Ir1 P1 Sb1 (P21/c, no. 14)
functional: DFT (LDA)
remark: doubtful: it includes the strain energy of another functional's geometry
formation energy: -0.61 eV per atom

SrO2 (strontium peroxide) (Cmcm, no. 63), ε_biax = +2% in the (001) plane, all other strains zero
functional: DFT-r2SCAN
lowest optical phonon at the zone centre (negative if imaginary): 98.52 cm⁻¹
mean electronic relative permittivity: 2.616
long-wavelength refractive index (mean over directions): 1.617

SrHfNiAs2 (I-4m2), on the lattice of SrTiNiAs2
functional: PBEsol+DMFT
largest lasting moment of a d shell in the paramagnet: 0.035 μB
largest instantaneous moment of a d shell: 0.987 μB
mass enhancement of the quasiparticles: 1.230

C3S2 (carbon subsulfide) (Cmce, no. 64), at 0.5 GPa
functional: rVV10
lowest optical phonon at the zone centre (negative if imaginary): 29.59 cm⁻¹

Ag1 Au2 In1 Sb2 (P-4m2, no. 115)
functional: DFT-HSE06
remark: doubtful: it includes the strain energy of another functional's geometry
formation energy: -0.07 eV per atom

AgCuHgSiTe4 (I-4)
functional: DFT-PBEsol
lowest optical phonon at the zone centre (negative if imaginary): 28.16 cm⁻¹

Br4 I2 Nb1 O2 Ta1 (Cm, no. 8)
functional: DFT (LDA)
remark: doubtful: it includes the strain energy of another functional's geometry
energy of mixing from NbOBr2I and TaOBr2I in the C2/m structure: -0.061 meV/atom

Cd2 Hg1 Se4 Zn1 (Pmm2, no. 25)
functional: rMS-RPBEl
mean electron effective mass: 0.05 electron masses

Ba1 Bi5 (C2/m, no. 12)
functional: DFT-HSE06
volume: 34.7 Å³ per atom

CdAt2 (R-3m)
functional: r2SCAN+SOC
theoretical band gap: 1.11 eV

LiScPb2O6 (R3)
functional: DFT-r2SCAN
mean electronic relative permittivity: 5.575
long-wavelength refractive index (mean over directions): 2.361

zinc-blende CdS (F-43m), +0.8% uniaxial strain along [111]
functional: DFT-PBEsol
theoretical smallest direct gap: 0.991 eV
expt.: unstrained CdS (sphalerite, F-43m): band gap 2.4 eV

As4 Be1 Cd1 Si2 (I-4, no. 82), ε_[001] = -0.75%, uniaxial
functional: DFT-HSE06
volume: 21.3 Å³ per atom

anti-ThCr2Si2-type La2BiO2, +0.8% (001) biaxial strain
functional: DFT-r2SCAN
strain normal to the (001) plane: -0.618 %

Au3 P1 S4 (P-43m, no. 215)
functional: DFT (LDA)
density of states within about 0.2 eV of the Fermi level: 0.149 states/eV per atom

Ag2 Ni1 O4 Pt1 (P2/m, no. 10), ε_[010] = -3%, uniaxial
functional: DFT-r2SCAN
lowest optical phonon at the zone centre (negative if imaginary): 10.39 cm⁻¹